First-principles data

formula; space group; theory; result
CaCl6GeMg; No. 102; r2SCAN+rVV10; formation energy -1.95 eV/atom
Ti2Rh9Cu; P4/mmm; r²SCAN; "interband ε2 (3 eV) 25; interband ε2 (5 eV) 6.5"
Sr3Hf2O7; Ccce; r²SCAN; "mean Bader basin volume (Sr) 17.1 Å³; mean Bader basin volume (Hf) 9.7 Å³; mean Bader basin volume (O) 14.9 Å³"
Na3Bi2UTe6; C2/m; r2SCAN+rVV10; "electrons per atom (filled shells, Bi 6s) 2.0; band centre from the valence band top (filled shells, Bi 6s) -11.50 eV; electrons per atom (filled shells, Bi 6p) 2.5; electrons per atom (filled shells, U 6d) 2.0; electrons per atom (filled shells, U 5f) 3.2; band centre from the valence band top (filled shells, U 5f) -0.15 eV"
C16H12N6O2; No. 14; r2SCAN+rVV10 shifted to the HSE06 gap; "refractive index at long wavelengths 1.80; electronic permittivity 3.24; refractive index at 589 nm 1.85; birefringence at long wavelengths 0.143; birefringence at 589 nm 0.159; Abbe number 23"
La5Ni2Ge; I4/mcm; r²SCAN; "absorption of a small sphere in water (400 to 700 nm) 16 μm²/μm³; absorption of a small sphere in water (700 to 1350 nm) 5.1 μm²/μm³"
InTe; C2/m; r2SCAN+rVV10; band centre from the valence band top (filled shells, Te 5p) -2.45 eV
GaIn; No. 59; r²SCAN; volume 22.3 Å³/atom